According to DFT-r2SCAN, orthorhombic La3ThAs4 [Cmmm] (species: O2, start: crystal) has a first-step gravimetric O2 capacity of 0.7 %.